Calculated properties

We ran HISS on the Hf_{Si}–F_{O} complex in alpha-quartz SiO2 (spin magnetic moments of 0 and 1 μB in charge states +1 and 0, respectively, metastable in charge state 0) (remark: it has rearranged away from the named sites; one charge is never the lowest (negative U); one vibration describes it poorly; such values missed their lab check) and found that its Huang–Rhys S of the final charge state +1 after a vertical transition at the geometry of charge state 0 is 84, its ħω_eff, charge state q = +1, along the +1/0 configuration coordinate is 21 meV, its Huang–Rhys S of the final charge state 0 after a vertical transition at the geometry of charge state +1 is 100, its ħω_eff, charge state q = 0, along the +1/0 configuration coordinate is 14 meV and its full width at half maximum of the emission band at 0 K for hole capture at charge 0 is 0.49 eV.
We ran PBEsol ΔSCF on r2SCAN+rVV10 geometries on a C atom (in C7H5CoO2; bonded to H, 2 C and Co; one of 5 alike) of reacted CoCp(CO)2 (turned into C7H7CoNO2 (with NH2 from the slab, on Hf)) on aminated (001) surface of monoclinic HfO2 with 3.8 bridging NH2 and 3.8 bridging OH groups per nm² (θ = 0.95 nm⁻²) (remark: not checked against measurements; the surface is metastable, as it has a lower form; other products may be lower; less sure, as electrons probably drifted into a level that the hole pulls down) and found that its core-level C 1s binding-energy shift (relative to C bonded to H, 2 C and Co in gaseous CoCp(CO)2) is -1.84 eV.